Calculated properties

crystal	space group	system	experimental value	theory	result
3R-MoSe<sub>2</sub>	-	uniaxial ε_[0001] = +2%, ε<sub>⊥</sub> = 0	unstrained MoSe2 (2H, P63/mmc): smallest direct gap 1.69 eV (single crystal, 77 K, A exciton series limit, E perpendicular to c, exciton absorption series)	LDA (VWN)	calculated smallest direct gap 1.572 eV
Y6IrSe12	R-3	-	-	MACE-MPA-0 (machine-learned potential)	lowest optical phonon at the zone centre (negative if imaginary) 46.25 cm⁻¹